Computed values

Cleavage through a sheet of P on Cu sites in the (100) plane of Cu (Fm-3m) (3.92 P per nm² or 1 per 4 primitive cells of the plane, neutral cell, cut between atomic planes 1.79 Å apart) was studied in r2SCAN+rVV10 on r2SCAN geometries (remark: not checked against measurements), where its change in the rigid work of separation per P atom (from the pure crystal's) equals -0.84 eV, its peak traction (in rigid separation, estimated at r2SCAN's peak opening) equals 21.9 GPa and its relative change in the peak traction (from the pure crystal's, estimated at r2SCAN's peak opening) equals -13.1 %.